First-principles data

With rev-vdW-DF2, we obtain for solid Pt(C8H8NO)2 (C8H8NO has SMILES CC([O-])=Cc1ccccn1) (molecular crystal, P21/c symmetry, primitive-cell Z = 2, hypothetical structure with the Pd analogue as template) (remark: this method missed its lab check on differences between like compounds; melting and decomposition are ignored; this method overstates metal-organics' vapor pressures, on average over tenfold; this functional's sublimation energies depend on the pseudopotentials) a log10(p_vap/Pa) at 25 °C of -7.8, a log10(p_vap/Pa) at 175 °C of 0.8, a log10(p_vap/Pa) at 225 °C of 2.4, a log10(p_vap/Pa) at 275 °C of 3.8 and a temperature giving 1 Torr saturation vapor pressure over the solid of 488 K.
With r²SCAN+rVV10//rev-vdW-DF2, we obtain for solid Mn(C7H11)(PMe3)(CO)2 (C7H11 has SMILES C=C(C)[CH-]C(=C)C) (molecular solid, space group: Pnma, formula units per primitive cell: 4) (remark: the same calculation in rev-vdW-DF2 missed its lab check on differences between like compounds; melting and decomposition are ignored; a very soft mode may overstate the entropy and pressure) a log10(p_vap/Pa) at 25 °C of -2.7, a log10(p_vap/Pa) at 50 °C of -1.2, a log10(p_vap/Pa) at 100 °C of 1.2, a log10(p_vap/Pa) at 150 °C of 3.1 and a temperature giving 1 Torr saturation vapor pressure over the solid of 396 K.
With r²SCAN+rVV10//rev-vdW-DF2, we obtain for solid Fe(C9H10BN6)2 (C9H10BN6 has SMILES c1cnn([BH-](n2cccn2)n2cccn2)c1) (molecular crystal, space group P42/ncm, 4 formula units per primitive cell) (remark: the same calculation in rev-vdW-DF2 missed its lab check on differences between like compounds; melting and decomposition are ignored) a log10(p_vap/Pa) at 25 °C of -9.5, a log10(p_vap/Pa) at 175 °C of -0.9, a log10(p_vap/Pa) at 225 °C of 0.8, a log10(p_vap/Pa) at 275 °C of 2.2 and a temperature giving 1 Torr saturation vapor pressure over the solid of 546 K.
Calculations on solid Cu3(C5HF6N2)3 (C5HF6N2 has SMILES FC(F)(F)c1cc(C(F)(F)F)[n-]n1) (molecular crystal, space group P-1, 2 formula units per primitive cell) with rev-vdW-DF2 (remark: this method missed its lab check on differences between like compounds; melting and decomposition are ignored; this method overstates metal-organics' vapor pressures, on average over tenfold; a very soft mode may overstate the entropy and pressure; this functional's sublimation energies depend on the pseudopotentials) yield a log10(p_vap/Pa) at 125 °C of 0.4, a log10(p_vap/Pa) at 175 °C of 2.5 and a log10(p_vap/Pa) at 225 °C of 4.2.